InAl3P4 [P-43m], interstitial Ru, an ordered alloy
functional: r2SCAN with HSE06 band edges
remark: a lower state may be missing; such peaks were too low in GaN
emission peak if radiative (hole capture at charge 0): 1.07 eV

clean AlN(10$\bar{1}$0) slab, N atom (in C2H6N; bonded to 2 C, and to Al of the surface) of reacted HfCp(NMe2)3 (split into C9H17HfN2 (on Al and N) and C2H6N (on Al)), surface coverage 0.59 nm⁻²
functional: HSE06 ΔSCF on r2SCAN+rVV10 geometries
remark: not checked against measurements; other products may be lower
core-level N 1s binding-energy shift (relative to N bonded to 2 C and Hf in gaseous HfCp(NMe2)3, a mean over 3 such atoms): -0.62 eV